First-principles data

PBEsol on HSE06 geometries run on HfO₂/SiO₂/Si₀.₇₅Ge₀.₂₅(001) (channel strained to Si), Si dangling bond (backed by two Si and one Ge) (charge 0; spin moment 1 μB; 0.5 Å into the Si0.75Ge0.25 from the Si0.75Ge0.25/SiO2 interface at the channel's upper face; nearest its centre are Si at 0.0 Å, Si at 2.3 Å and Ge at 2.4 Å) in a stack (remark: atoms' shifts narrowly missed their lab check; one small model of the interface; the alloy is an ordered stand-in) finished: defect-induced Ge 2p core-level binding-energy shift without final-state effects, for an individual atom 3.6 Å from the defect centre = 0.00 eV, defect-induced Si 2p core-level binding energy shift (initial-state approximation, mean of 3 atoms at 3.8 Å from the defect centre) = 0.00 eV, defect-induced O 1s core-level binding-energy shift without final-state effects, for an individual atom 4.0 Å from the defect centre = 0.00 eV, defect-induced Si 2p core-level binding-energy shift without final-state effects, for an individual atom 4.1 Å from the defect centre = 0.00 eV, defect-induced Si 2p core-level binding energy shift (initial-state approximation, mean of 3 atoms at 4.2 Å from the defect centre) = 0.00 eV, defect-induced O 1s core-level binding-energy shift without final-state effects, for an individual atom 4.2 Å from the defect centre = 0.00 eV
PBEsol on HSE06 geometries run on Si₀.₇₅Ge₀.₂₅(001)/SiO₂ heterostructure with the Si₀.₇₅Ge₀.₂₅ epitaxially strained to Si, Si vacancy (charge -2; 4.8 Å into the Si0.75Ge0.25 from the interface; nearest its centre are Ge at 1.8 Å, Si at 2.1 Å and Si at 2.1 Å) in a stack (remark: atoms' shifts narrowly missed their lab check; one small model of the interface; the alloy is an ordered stand-in) finished: defect-induced Ge 2p core-level binding-energy shift without final-state effects, for an individual atom 3.9 Å from the defect centre = -0.78 eV, defect-induced Ge 2p core-level binding-energy shift without final-state effects, for an individual atom 4.0 Å from the defect centre = -0.47 eV, defect-induced Si 2p core-level binding-energy shift without final-state effects, for an individual atom 4.0 Å from the defect centre = -0.60 eV, defect-induced Si 2p core-level binding-energy shift without final-state effects, for an individual atom 4.1 Å from the defect centre = -0.79 eV
PBEsol on HSE06 geometries run on SiO₂ on the (001) surface of relaxed Si₀.₅Ge₀.₅, Ge dangling bond (backed by two Si and one Ge) (charge 0; spin moment 1 μB; 1.4 Å into the Si0.5Ge0.5 from the interface; nearest its centre are Ge at 0.0 Å, Si at 2.4 Å and Si at 2.4 Å) in a stack (remark: atoms' shifts narrowly missed their lab check; one small model of the interface; the alloy is an ordered stand-in) finished: defect-induced Ge 2p core-level binding-energy shift without final-state effects, for an individual atom 0.0 Å from the defect centre = 0.07 eV, defect-induced Si 2p core-level binding energy shift (initial-state approximation, single atom at 2.4 Å from the defect centre, lower-valued of 2 groups there) = -0.01 eV, defect-induced chemical shift of the silicon 2p binding energy (initial state, one atom, higher-valued of 2 environments at 2.4 Å from the defect centre) = 0.06 eV, defect-induced Ge 2p core-level binding-energy shift without final-state effects, for an individual atom 2.4 Å from the defect centre = 0.04 eV, defect-induced O 1s core-level binding energy shift (initial-state approximation, mean of 2 atoms at 3.1 Å from the defect centre) = 0.01 eV, defect-induced Ge 2p core-level binding-energy shift without final-state effects, for an individual atom 3.4 Å from the defect centre = 0.04 eV